{"formula": "rock-salt cobaltous oxide", "case": "-0.8% equibiaxial strain in (110)", "xc": "PBEsol+SOC", "remark": "not the ground state", "total magnetic moment per atom [Bohr magnetons per atom]": 1.34}
{"formula": "Cr-Pt compound Cr3Pt7", "sg": "C2/m", "xc": "DFT-r2SCAN", "total magnetic moment per atom [Bohr magnetons per atom]": 0.90, "lab value": "Cr1.2Pt2.8 (alloy, Cu3Au type, Pm-3m): saturation moment per atom = 0.44 μB (300 K)"}
{"formula": "MoKRbCl4Br2", "sg": "C2", "case": "+2.4% [001] uniaxial strain, lateral dimensions fixed", "xc": "DFT-r2SCAN", "total magnetic moment per atom [Bohr magnetons per atom]": 0.22}
{"formula": "manganese chromium oxide (MnCr2O8)", "sg": "P-3", "case": "up-up-down magnetic order", "xc": "DFT (LDA)", "total magnetic moment per atom [Bohr magnetons per atom]": 0.09}
{"formula": "barium vanadium oxide (Ba3V2O7)", "sg": "I4/mmm", "case": "spin-polarized, FM", "xc": "SCAN+rVV10", "total magnetic moment per atom [Bohr magnetons per atom]": 0.17}
{"formula": "MnHg4Se4Te", "sg": "I-4", "xc": "DFT-HSE06", "total magnetic moment per atom [Bohr magnetons per atom]": 0.50}
{"formula": "Mn-Co-Pt-Ni compound Mn4CoPtNi4", "sg": "P4/m", "case": "+3% equibiaxial strain in (001)", "xc": "rev-vdW-DF2+SOC", "remark": "not the ground state", "total magnetic moment per atom [Bohr magnetons per atom]": 1.66}
{"formula": "zirconium cobalt nickel silicide (Zr4Co3NiSi4)", "sg": "I-42m", "xc": "DFT-r2SCAN", "total magnetic moment per atom [Bohr magnetons per atom]": 0.25}